Simulation summary

[PBEsol] Al3B3Sb4As2 (space group P3m1), -2.4% biaxial strain in the (0001) plane: volume = 20.7 Å³ per atom
[PET-OMAD-S (machine-learned potential)] rhombohedral Hg2Zn5S4Se3 (space group R3m, no. 160): volume = 22.2 Å³ per atom